Computed values

compound & space group & system & method & remark & surface formation energy [J/m2] & experiment \\
\hline
InScYN3 & Imm2, no. 44 & (010) surface, 9.5 Å film & PET-OMAD-S (machine-learned potential) & - & 0.97 & - \\
TaAs & I41md, no. 109 & (100) surface, 6.8 Å film & DFT (LDA) & - & 2.62 & - \\
BaTl2 & P63/mmc & (10-10) surface, 4.5 Å film & DFT-PBEsol & - & 0.71 & - \\
ScMg2 & P63/mmc, no. 194 & (10-10) surface, 5.5 Å film & PET-OMAD-S (machine-learned potential) & - & 0.83 & - \\
PtLi2 & P6/mmm, no. 191 & (11-20) surface, 12.5 Å film & DFT-PBEsol & - & 0.98 & - \\
NbH & I4/mmm, no. 139 & (001) surface, 9.8 Å film & PET-MAD-S 1.6 (machine-learned potential) & - & 2.64 & - \\
Sn2CuCo & P-3m1, no. 164 & (11-20) surface, 4.0 Å film & PET-OMat-S (machine-learned potential) & - & 0.96 & - \\
rock salt NaF & Fm-3m, no. 225 & (001) surface, 9.3 Å film & PET-MAD-S 1.6+D3(BJ) (machine-learned potential) & - & 0.54 & - \\
Zn3SO2 & Cmc21 & (110) surface, 15.3 Å film & DFT (r2SCAN) & - & 0.72 & - \\
Ta2O5 & Pmmn, no. 59 & (010) surface, 19.5 Å film & rev-vdW-DF2 & doubtful: it includes the strain energy of another functional's geometry & 0.83 & - \\
ordered Ge0.5Si0.5O2 & C2221, no. 20 & (110) surface, 15.2 Å film & DFT-PBEsol & doubtful: it includes the strain energy of another functional's geometry & 0.86 & - \\
ScPdZn & Cmcm & (100) surface, 8.5 Å film & PET-MAD-S 1.6 (machine-learned potential) & - & 1.60 & - \\
α-Ta & - & (111) surface, 13.3 Å film & DFT (r2SCAN) & doubtful: it includes the strain energy of another functional's geometry & 2.98 & Ta (Im-3m): mean surface energy = 2.5 J/m² (solid at melting point) \\
SnAg2BaSe4 & I222, no. 23 & (010) surface, 3.7 Å film & DFT-PBEsol & - & 0.25 & - \\
NbTa2C3 & P-62m, no. 189 & (10-11) surface, 5.0 Å film & PET-OMat-S (machine-learned potential) & - & 2.22 & - \\
half-Heusler ScNiSb & F-43m & (110) surface, 8.5 Å film & DFT (r2SCAN) & - & 1.51 & - \\
Mo3NaSe3 & P63/m, no. 176 & (0001) surface, 11.2 Å film & DFT-PBE & doubtful: it includes the strain energy of another functional's geometry & 0.92 & - \\
TeO2 & P43212, no. 96 & (001) surface, 7.4 Å film & PBE+D3 & doubtful: it includes the strain energy of another functional's geometry & 0.21 & - \\
galena (PbS) & - & (110) surface, 6.4 Å film & DFT (LDA) & - & 0.74 & - \\
CdAuMg2 & Fm-3m, no. 225 & (110) surface, 9.4 Å film & MACE-MPA-0 (machine-learned potential) & - & 0.58 & - \\
Mo2WTa2 & C2/m, no. 12 & (100) surface, 6.5 Å film & PET-MAD-S 1.6 (machine-learned potential) & - & 3.10 & - \\
Ni2HfSi2 & I4/mmm, no. 139 & (100) surface, 3.8 Å film & DFT-PBEsol & doubtful: it includes the strain energy of another functional's geometry & 2.44 & - \\
GeSi2N4 & P21/m & (010) surface, 7.4 Å film & PET-OMat-S+D3(BJ) (machine-learned potential) & - & 2.78 & - \\
In2CuAu3 & P4mm, no. 99 & (110) surface, 10.0 Å film & WC & doubtful: it includes the strain energy of another functional's geometry & 0.73 & - \\